AgGaCl<sub>3</sub>Br (P1)
functional: PBEsol
electron band mass: 0.45 m_0

TiWS<sub>2</sub>Se<sub>2</sub> (P-3m1)
functional: SCAN+rVV10
formation energy: -0.9 eV/atom

MgZnSn2P4O16 (C2/m), +1.5% biaxial strain in the (001) plane
functional: MACE-MPA-0 (machine-learned potential)
cell volume per atom: 13 Å³ per atom

Cd<sub>3</sub>Be<sub>2</sub>S<sub>5</sub> (Imm2)
functional: DD-r2SCANH
theoretical band gap E<sub>g</sub>: 3.3 eV

Sr<sub>3</sub>GeO (Pnma), under uniaxial strain of +2.4% in the [010] direction
functional: r2SCAN
strain energy per atom: 3.795 meV atom⁻¹
σ (uniaxial, tension positive): 1.963 GPa

La3Li2Sn2 (Immm), -1.2% biaxial strain in the (001) plane
functional: r2SCAN
cell length a: 4.586 Å
unit-cell parameter b: 4.689 Å
c: 19.09 Å
density: 5.404 g/cm^3
average nearest-neighbor distance ⟨d<sub>NN</sub>⟩: 2.939 Å
minimum first-shell distance around Sn: 2.717 Å

CdGe<sub>3</sub>Se<sub>2</sub>Te<sub>2</sub> (R3m)
functional: mBEEF
theoretical band gap E<sub>g</sub>: 0.5 eV

LaAgN (P4/nmm)
functional: MACE-MPA-0 (machine-learned potential)
remark: doubtful: it relaxed to a cell whose proportions differ from the given one's by over 8%
formation energy: -0.6 eV/atom